DFT results

Sr6AgIn (C2/m), neutral interstitial indium (In_{i}), 32-atom cell, chemical potentials of the pure elements | DFT-PBEsol | defect formation energy: -0.42 eV
Sc6IrAg5 (Immm) | SG4 | density of states within about 0.4 eV of the Fermi level: 0.823 states/eV per atom